DFT results

Crystal; Space group; System; Theory; Enthalpy of formation [eV atom⁻¹]
ordered K1.5Li2.5Bi; P-3m1; -; r2SCAN+rVV10; -0.45
CsDyIr4Ge4; P4/mmm; -; r2SCAN; -0.58
SrFeO4; I41/amd; -; HSE06; -1.50
ordered KTa0.5Nb0.5Te2; P-6m2; -; r2SCAN+rVV10; -0.72
SrCa7PbCu7F32; P2; -; r2SCAN+U; -3.10
Sr2PbBi2Si3O12; P-1; -; r2SCAN; -2.54
NiAs-type TiTe; P63/mmc; spin polarisation off; r2SCAN+rVV10; -0.71
MnScVO4; P4122; -; r2SCAN; -2.88
Be2PN3; Imm2; -; r2SCAN+rVV10; -1.21
Ba4Sr2C9; C2/m; -; r2SCAN; -0.13
ordered Mg0.5Hg0.25Zn0.25S; I-42m; -; r2SCAN; -1.12
Mn3Ir; P63/mmc; -; r2SCAN; -0.34
CoHf4(AsO4)6; R-3; -; r2SCAN+U; -2.28
Mg2SnO4; Pnma; -; HSE06; -2.18
Mg3Sc10N12; R3; -; r2SCAN; -1.84
MoTeO6; Pc; -; r2SCAN; -1.49